Calculated properties

We ran LAK on r²SCAN geometries on an O atom (bonded to 1 In, 1 Ga and 1 Zn; 3.68 Å from the defect) at an O vacancy holding two H (charge +2; as one H on metal and a hydroxyl; the missing O was bonded to 2 Ga and 1 Zn; nearest metals Ga at 1.9 Å, Ga at 1.9 Å, Zn at 2.6 Å, In at 3.6 Å and Ga at 3.8 Å) in underdense amorphous InGaZnO₄ of density 5.24 g/cm³ (remark: such values missed their lab check; a learned potential made the glass) and found that its quadrupole coupling C_Q of ¹⁷O is 6.05 MHz. When the Bi_Mg defect in MgO is calculated with r²SCAN, the distance from the Bi atom to its nearest neighbour, O (charge +3) is 2.08 Å, the displacement of the Bi atom from the lattice site (charge +3) is 0.01 Å, the distance from the Bi atom to its nearest neighbour, O (charge 0) is 2.33 Å and the displacement of the Bi atom from the lattice site (charge 0) is 0.01 Å.